Calculated properties

Calculations on monoclinic sodium yttrium titanium telluride (Na3Y2TiTe6) [C2/m, no. 12] with r2SCAN+rVV10 yield an electric field gradient Vzz at Y of -0.33 ×10²¹ V/m², a η of the EFG at Y of 0.19, an electric field gradient Vzz at Ti of 6.64 ×10²¹ V/m², a η of the EFG at Ti of 0.30, an absolute value of the nuclear quadrupole coupling constant of titanium of 39.7 MHz and a position of the highest-frequency peak in the titanium NQR spectrum of 8.42 MHz. Calculations on CaScAu2 [P4/mmm] with DFT-r2SCAN yield an electric field gradient Vzz at Ca of -1.83 ×10²¹ V/m², a η of the EFG at Ca of 0.00, an absolute value of the nuclear quadrupole coupling constant of calcium of 1.81 MHz, a position of the highest-frequency peak in the calcium NQR spectrum of 0.387 MHz, an electric field gradient Vzz at Sc of 0.89 ×10²¹ V/m² and a η of the EFG at Sc of 0.00. Calculations on orthorhombic Ag2NiPO4 [Pmn2_1, no. 31] with r2SCAN+U yield an electric field gradient Vzz at Ag of -6.12 ×10²¹ V/m², a η of the EFG at Ag of 0.67, an electric field gradient Vzz at Ni of -8.95 ×10²¹ V/m², a η of the EFG at Ni of 0.15, an absolute value of the nuclear quadrupole coupling constant of nickel of 35.1 MHz and a position of the highest-frequency peak in the nickel NQR spectrum of 17.6 MHz. Calculations on tetragonal CaAg2SiTe4 [I-42m, no. 121] with r2SCAN+rVV10 yield an electric field gradient Vzz at Ag of 2.53 ×10²¹ V/m², a η of the EFG at Ag of 0.00, an electric field gradient Vzz at Ca of 3.50 ×10²¹ V/m², a η of the EFG at Ca of 0.00, an absolute value of the nuclear quadrupole coupling constant of calcium of 3.45 MHz and a position of the highest-frequency peak in the calcium NQR spectrum of 0.740 MHz. Calculations on monoclinic Sr-Ca-Sn compound Sr2CaSn8 [C2/m, no. 12] with DFT-r2SCAN yield an electric field gradient Vzz at Sr of -2.07 ×10²¹ V/m², a η of the EFG at Sr of 0.20, an absolute value of the nuclear quadrupole coupling constant of strontium of 15.2 MHz, a position of the highest-frequency peak in the strontium NQR spectrum of 2.53 MHz, an electric field gradient Vzz at Ca of 1.25 ×10²¹ V/m² and a η of the EFG at Ca of 0.88. With r2SCAN+rVV10, we obtain for trigonal ordered W0.25Mo0.75Se0.5S1.5 [P3m1, no. 156] an electric field gradient Vzz at W of -18.4 ×10²¹ V/m² and a η of the EFG at W of 0.00. With DFT-r2SCAN, we obtain for tetragonal Sr-Ni-Cu-Sn compound Sr2Ni3CuSn4 [P-4m2, no. 115] an electric field gradient Vzz at Sr of 1.67 ×10²¹ V/m², a η of the EFG at Sr of 0.35, an absolute value of the nuclear quadrupole coupling constant of strontium of 12.3 MHz, a position of the highest-frequency peak in the strontium NQR spectrum of 2.03 MHz, an electric field gradient Vzz at Cu of 1.13 ×10²¹ V/m² and a η of the EFG at Cu of 0.00. With DFT-r2SCAN, we obtain for monoclinic Ca-Rh-Ga compound Ca2RhGa2 [C2/m, no. 12] an electric field gradient Vzz at Rh of -3.31 ×10²¹ V/m² and a η of the EFG at Rh of 0.79. Calculations on trigonal calcium cadmium oxide (CaCd2O3) [P-3m1, no. 164] with DFT-r2SCAN yield an electric field gradient Vzz at Ca of 0.20 ×10²¹ V/m², a η of the EFG at Ca of 0.00, an absolute value of the nuclear quadrupole coupling constant of calcium of 0.199 MHz, a position of the highest-frequency peak in the calcium NQR spectrum of 0.043 MHz, an electric field gradient Vzz at Cd of 0.60 ×10²¹ V/m² and a η of the EFG at Cd of 0.00. Calculations on monoclinic magnesium zirconium tantalum nitride (MgZr2TaN4) [P2/m, no. 10] with DFT-r2SCAN yield an electric field gradient Vzz at Mg of 0.14 ×10²¹ V/m², a η of the EFG at Mg of 0.90, an absolute value of the nuclear quadrupole coupling constant of magnesium of 0.683 MHz, a position of the highest-frequency peak in the magnesium NQR spectrum of 0.184 MHz, an electric field gradient Vzz at Ta of -6.95 ×10²¹ V/m² and a η of the EFG at Ta of 0.07. Calculations on monoclinic potassium aluminum oxide (KAl9O14) [P2_1/c, no. 14] with DFT-r2SCAN yield an electric field gradient Vzz at K of 2.27 ×10²¹ V/m², a η of the EFG at K of 0.55, an absolute value of the nuclear quadrupole coupling constant of potassium of 3.31 MHz and a position of the highest-frequency peak in the potassium NQR spectrum of 1.73 MHz. Calculations on cubic Hf-Cr-Zn compound HfCrZn4 [F-43m, no. 216] with DFT-r2SCAN yield an electric field gradient Vzz at Hf of 0.00 ×10²¹ V/m², an electric field gradient Vzz at Cr of 0.00 ×10²¹ V/m², an electric field gradient Vzz at Zn of 1.36 ×10²¹ V/m², a η of the EFG at Zn of 0.00, an absolute value of the nuclear quadrupole coupling constant of zinc of 4.02 MHz and a position of the highest-frequency peak in the zinc NQR spectrum of 1.20 MHz. With DFT-r2SCAN, we obtain for trigonal Zr3InCN [P-3m1, no. 164] an electric field gradient Vzz at N of -0.48 ×10²¹ V/m², a η of the EFG at N of 0.00, an absolute value of the nuclear quadrupole coupling constant of nitrogen of 0.237 MHz and a position of the highest-frequency peak in the nitrogen NQR spectrum of 0.177 MHz. Calculations on tetragonal W-Fe-Al compound WFe3Al2 [P4/mmm, no. 123] with DFT-r2SCAN yield an electric field gradient Vzz at W of 9.08 ×10²¹ V/m², a η of the EFG at W of 0.00, an electric field gradient Vzz at Al of -0.41 ×10²¹ V/m², a η of the EFG at Al of 0.00, an absolute value of the nuclear quadrupole coupling constant of aluminum of 1.45 MHz and a position of the highest-frequency peak in the aluminum NQR spectrum of 0.436 MHz. Calculations on tetragonal LaCuAsF [P4/nmm, no. 129] with DFT-r2SCAN yield an electric field gradient Vzz at La of 3.66 ×10²¹ V/m², a η of the EFG at La of 0.00, an absolute value of the nuclear quadrupole coupling constant of lanthanum of 18.2 MHz, a position of the highest-frequency peak in the lanthanum NQR spectrum of 3.91 MHz, an electric field gradient Vzz at Cu of 0.26 ×10²¹ V/m² and a η of the EFG at Cu of 0.00. Calculations on NdTeF [P4/nmm] with DFT-r2SCAN yield an electric field gradient Vzz at Te of -3.97 ×10²¹ V/m², a η of the EFG at Te of 0.00, an electric field gradient Vzz at F of -0.62 ×10²¹ V/m² and a η of the EFG at F of 0.00.